Computed values

compound, case, theory, remark, result, experiment
sinoite (disilicon dinitride oxide), Pt substituting for Si (Pt_Si), G0W0@r2SCAN + r2SCAN relaxation energies, "spin-orbit coupling matters here, and is left out; less sure for a partly filled d or f shell; the host's gap may be too narrow; not converged with the cell's size; not checked against measurements", transition level above valence band (+1/0) 1.80 eV; transition level above valence band (0/-1) 2.88 eV; transition level above valence band (-1/-2) 4.58 eV, -
Mo_Te–V_Te complex with the vacancy across the layer in free-standing monolayer 2H-MoTe2, -, rev-vdW-DF2, such values missed their lab check, transition level above valence band (0/-1) 1.02 eV; transition level below conduction band (0/-1) 0.08 eV; transition level relative to the vacuum level (0/-1) -4.06 eV, -
c-silicon, Fe interstitial (Fe_i), HSE06, a lower state may be missing; less sure for a partly filled d or f shell; this method missed its lab check, transition level above valence band (+1/0) 0.70 eV; transition level below conduction band (+1/0) 0.44 eV, "Si (Fd-3m): defect level above the valence band = 0.4 eV (single crystal, for Fe, interstitial, donor), defect level below the conduction band = 0.8 eV (for Fe, donor (+/0), interstitial)"
C_BV_N in an unsupported honeycomb BN monolayer (h-BN), -, r2SCAN+rVV10 + spin-orbit coupling, such values missed their lab check, transition level above valence band (+2/+1) -1.16 eV; transition level relative to the vacuum level (+2/+1) -7.20 eV; transition level above valence band (+1/0) 1.22 eV; transition level relative to the vacuum level (+1/0) -4.82 eV; transition level above valence band (0/-1) 4.61 eV; transition level relative to the vacuum level (0/-1) -1.43 eV, -